Computed values

MnRe$_{2}$O$_{8}$ in P$\bar{3}$m1 by r2SCAN => formation energy from the elements -1.8 eV/atom
CaAgVO4 in Imma by r²SCAN+U => crystal density 4.68 g/cc, ΔE vs. competing phases 34 meV/atom